Computed values

Q: What does ωB97X-D3(BJ) give for the transition state of the gas-phase reaction Hf(CH3O)(MeCp)2(CH3) + cyclo[NHSiH2NHSiH2] → Hf(cyclo[NSiH2NHSiH2])(CH3O)(MeCp)(CH3) + MeCpH (singlet path; second reactant: a molecular model of a silazane ring of two Si; surface modeled: silicon nitride; MeCpH: 1-methylcyclopentadiene)?
A: The incipient H–C bond distance is 1.37 Å and the Mayer's bond order for the nascent hydrogen-carbon bond is 0.55.

Q: What does ωB97X-D3(BJ) give for the transition state of the gas-phase reaction HfCpCl3 + Si(NH2)4 → Hf(NHSi(NH2)3)Cl3 + CpH (singlet path; second reactant: a molecular model of an amino group; surface modeled: silicon nitride) (remark: another of the model's groups binds in the highest saddle, which may lie too low)?
A: The incipient H–C bond distance is 1.32 Å and the Mayer's bond order for the nascent hydrogen-carbon bond is 0.56.

Task: estimate the ωB97X-D3(BJ) result for the transition state of the gas-phase reaction CoCp2 + Si(OH)4 → Co(OSi(OH)3)Cp + CpH (quartet path; second reactant: a molecular model of a silanol, in a model with no Si-H; surface modeled: silica).
Answer: incipient H–C bond distance 1.35 Å and Mayer's bond order for the nascent hydrogen-carbon bond 0.54

Task: estimate the ωB97X-D3(BJ) result for the transition state of the gas-phase reaction CoCp(CO)2 + Si(OH)4 → Co(OSi(OH)3)(CO)2 + CpH (singlet path; second reactant: a molecular model of a silanol, in a model with no Si-H; surface modeled: silica).
Answer: incipient H–C bond distance 1.31 Å and Mayer's bond order for the nascent hydrogen-carbon bond 0.55

Q: What does ωB97X-D3(BJ) give for the transition state of the gas-phase silylation Mo(CH2CHCH2)Cp(CO)2 + SiH4 → Mo(SiH3)Cp(CO)2 + CH3CHCH2 (singlet pathway)?
A: The incipient H–C bond distance is 1.58 Å and the Mayer's bond order for the nascent hydrogen-carbon bond is 0.23.

Q: What does ωB97X-D3(BJ) give for the reactant complex of the gas-phase reaction Al(CH3CH(CH3)O)(CH3)2 + Si(OH)(OSiH3)3 → Al(OSi(OSiH3)3)(CH3CH(CH3)O)(CH3) + CH4 (singlet; second reactant: a molecular model of a lone silanol; surface modeled: silica)?
A: The d(H–C) for the bond formed by the reaction is 3.30 Å and the bond order (Mayer) of the H–C bond formed on going from reactants to products is 0.00.

Task: estimate the ωB97X-D3(BJ) result for the product complex of the gas-phase silylation Mo(CH2CHCH2)Cp(CO)2 + SiH4 → Mo(SiH3)Cp(CO)2 + CH3CHCH2 (S = 0).
Answer: d(H–C) for the bond formed by the reaction 1.10 Å and bond order (Mayer) of the H–C bond formed on going from reactants to products 0.96

Q: What does ωB97X-D3(BJ) give for the reactant complex of the gas-phase protolysis Ru(C2H5)Cp(CO)2 + HCOOH → Ru(C2H5)(HCOO)(CO)2 + CpH (S = 0)?
A: The d(H–C) for the bond formed by the reaction is 2.86 Å and the bond order (Mayer) of the H–C bond formed on going from reactants to products is 0.02.